Computed values

[DFT (LDA)] Ge₆Si₃C (R3m) (remark: doubtful: it includes the strain energy of another functional's geometry): formation enthalpy = 0.29 eV/atom
[DFT-PBEsol] Sn₂Cd₂Se₃Te (C2/m): formation enthalpy = -0.40 eV/atom